{"formula": "L10 PtZn", "sg": "P4/mmm", "case": "-3.6% biaxial strain in the (001) plane", "xc": "DFT (PBE)", "out-of-plane strain ε⊥ for the (001) orientation [%]": 4.948}
{"formula": "SrVBi2", "sg": "No. 139", "case": "(001) biaxial strain, ε = -1.5%", "xc": "DFT (PBEsol)", "out-of-plane strain ε⊥ for the (001) orientation [%]": 1.686}
{"formula": "Fe13Co3", "sg": "No. 123", "case": "(001) biaxial strain, ε = -3%", "xc": "DFT (PBE)", "out-of-plane strain ε⊥ for the (001) orientation [%]": 3.898}
{"formula": "zircon-type ScPO4", "case": "(001) biaxial strain, ε = +1%", "xc": "DFT (PBE)", "out-of-plane strain ε⊥ for the (001) orientation [%]": -0.561}
{"formula": "Pb2CdSeTe2", "sg": "I4mm", "case": "+2% biaxial strain in the (001) plane", "xc": "r2SCAN meta-GGA", "out-of-plane strain ε⊥ for the (001) orientation [%]": -0.710}
{"formula": "HfZr3O8", "sg": "P-4m2", "case": "-3% biaxial strain in the (001) plane", "xc": "DFT (PBE)", "out-of-plane strain ε⊥ for the (001) orientation [%]": 1.565}
{"formula": "Ta2Si", "sg": "No. 140", "case": "(001) biaxial strain, ε = +1%", "xc": "DFT (PBEsol)", "out-of-plane strain ε⊥ for the (001) orientation [%]": -0.785}
{"formula": "HfZrNbN3", "sg": "No. 107", "case": "(001) biaxial strain, ε = +1%", "xc": "DFT (PBEsol)", "out-of-plane strain ε⊥ for the (001) orientation [%]": -0.352}
{"formula": "HfSiO4", "sg": "No. 119", "case": "(001) biaxial strain, ε = +1.5%", "xc": "DFT-LDA", "out-of-plane strain ε⊥ for the (001) orientation [%]": -1.404}
{"formula": "Au3Cu4", "sg": "Imm2", "case": "-2% biaxial strain in the (001) plane", "xc": "DFT (PBEsol)", "remark": "doubtful", "out-of-plane strain ε⊥ for the (001) orientation [%]": 3.249}
{"formula": "MnPt", "sg": "No. 123", "case": "(001) biaxial strain, ε = +3%", "xc": "DFT (PBEsol)", "remark": "doubtful: the run may have ended in a false, metastable or unconverged electronic or spin state", "out-of-plane strain ε⊥ for the (001) orientation [%]": -3.285}
{"formula": "CuAu-ordered Ga2AsP", "case": "(001) biaxial strain, ε = -4.5%", "xc": "DFT (PBEsol)", "out-of-plane strain ε⊥ for the (001) orientation [%]": 3.927}
{"formula": "RbCuMnS2", "sg": "No. 119", "case": "(001) biaxial strain, ε = -3%", "xc": "DFT (PBE)", "out-of-plane strain ε⊥ for the (001) orientation [%]": 2.192}
{"formula": "BaRhAgAs2", "sg": "No. 119", "case": "(001) biaxial strain, ε = +1.5%", "xc": "DFT (PBE)", "out-of-plane strain ε⊥ for the (001) orientation [%]": -3.212}
{"formula": "Ruddlesden–Popper KLaTiO4", "case": "(001) biaxial strain, ε = +0.8%", "xc": "r2SCAN meta-GGA", "out-of-plane strain ε⊥ for the (001) orientation [%]": -0.889}
{"formula": "Ba2TiTaO6", "sg": "No. 123", "case": "(001) biaxial strain, ε = -3%", "xc": "DFT (PBEsol)", "out-of-plane strain ε⊥ for the (001) orientation [%]": 2.093}
{"formula": "Sr2ZrVO6", "sg": "P4/mmm", "case": "+3% biaxial strain in the (001) plane", "xc": "DFT (PBE)", "out-of-plane strain ε⊥ for the (001) orientation [%]": -1.616}
{"formula": "Gd2CuO4", "sg": "I4/mmm", "case": "+3% biaxial strain in the (001) plane", "xc": "DFT (PBE)", "out-of-plane strain ε⊥ for the (001) orientation [%]": -1.357}
{"formula": "HfCoNiSi2", "sg": "No. 119", "case": "(001) biaxial strain, ε = -2.4%", "xc": "r2SCAN meta-GGA", "out-of-plane strain ε⊥ for the (001) orientation [%]": 2.242}
{"formula": "Cu2NF", "sg": "No. 115", "case": "(001) biaxial strain, ε = +1.5%", "xc": "DFT (PBE)", "out-of-plane strain ε⊥ for the (001) orientation [%]": -1.047}
{"formula": "RuAl2", "sg": "No. 139", "case": "(001) biaxial strain, ε = +0.5%", "xc": "DFT (PBEsol)", "out-of-plane strain ε⊥ for the (001) orientation [%]": -0.395}
{"formula": "SnGeS2", "sg": "No. 8", "case": "(001) biaxial strain, ε = +1.5%", "xc": "DFT-LDA", "out-of-plane strain ε⊥ for the (001) orientation [%]": -1.354}
{"formula": "ZrCuPb2", "sg": "No. 129", "case": "(001) biaxial strain, ε = +2.4%", "xc": "DFT (PBEsol)", "out-of-plane strain ε⊥ for the (001) orientation [%]": -2.397}
{"formula": "rutile (TiO2)", "case": "(001) biaxial strain, ε = +0.75%", "xc": "DFT (PBE)", "out-of-plane strain ε⊥ for the (001) orientation [%]": -0.444}